[rev-vdW-DF2] Al(C2H5)Cl2* on Al/Cu-terminated θ-CuAl2(101): ΔZPE of adsorption = 0 eV, adsorbate net charge from Bader charge analysis = -0.31 e, work function change upon adsorption at one adsorbate per 1.41 nm² = -0.02 eV, highest harmonic vibrational frequency of the adsorbate = 2981 cm-1
[rev-vdW-DF2] CH3C(CH3)NH on the Al-terminated (10-11) surface of Ni2Al3: ΔZPE of adsorption = 0.02 eV, adsorbate net charge from Bader charge analysis = -1.56 e, work function change upon adsorption at one adsorbate per 1.21 nm² = -0.22 eV, highest harmonic vibrational frequency of the adsorbate = 3253 cm-1
[rev-vdW-DF2] adsorbed cyclo[CH2CH2CH2CH2CH2] on ScSi(010) with Sc/Si termination (lattice axes ordered c < a < b): ΔZPE of adsorption = 0.01 eV, adsorbate net charge from Bader charge analysis = -0.15 e, work function change upon adsorption at one adsorbate per 1.16 nm² = -0.35 eV, highest harmonic vibrational frequency of the adsorbate = 3000 cm-1
[rev-vdW-DF2] AlH2Cl on the Al-terminated (100) surface of NiAl: ΔZPE of adsorption = 0.06 eV, adsorbate net charge from Bader charge analysis = -1.13 e, work function change upon adsorption at one adsorbate per 1.0 nm² = 0.73 eV, highest harmonic vibrational frequency of the adsorbate = 1491 cm-1
[rev-vdW-DF2] SiCl3CH3 adsorbed on the (110) facet of tetragonal-phase MoSi2 terminated by molybdenum and silicon: ΔZPE of adsorption = -0.01 eV, adsorbate net charge from Bader charge analysis = -0.87 e, work function change upon adsorption at one adsorbate per 1.25 nm² = 0.03 eV, highest harmonic vibrational frequency of the adsorbate = 3041 cm-1
[rev-vdW-DF2] ZrF3 adsorbed on Si-terminated ZrSi2(021) (axes c < a < b): ΔZPE of adsorption = 0.04 eV, adsorbate net charge from Bader charge analysis = -0.01 e, work function change upon adsorption at one adsorbate per 0.92 nm² = 0.19 eV, highest harmonic vibrational frequency of the adsorbate = 636 cm-1
[rev-vdW-DF2] H2O(ads) on Ir(100): ΔZPE of adsorption = 0.08 eV, adsorbate net charge from Bader charge analysis = 0.10 e, work function change upon adsorption at one adsorbate per 1.19 nm² = -0.52 eV, highest harmonic vibrational frequency of the adsorbate = 3618 cm-1
[rev-vdW-DF2] CH3OH adsorbed on Al/Cu-terminated η2-CuAl(001) (axes b < c < a): ΔZPE of adsorption = 0.04 eV, adsorbate net charge from Bader charge analysis = -0.15 e, work function change upon adsorption at one adsorbate per 1.23 nm² = -0.53 eV, highest harmonic vibrational frequency of the adsorbate = 3233 cm-1